Si dangling bond backed by two O and one Si near the SiO2/Si(110) interface, 1.4 Å into the amorphous SiO2 from interface 1, total charge 0, reaction: Si• + NH3 → Si-NH2 + H by HSE06 (remark: one path at one site in one model; the released atom ends up bonded, not free; an end point may not be fully relaxed; the path dips below its end; not checked against measurements) → EFS − E(DB⁰) − E(NH3, gas) 0.01 eV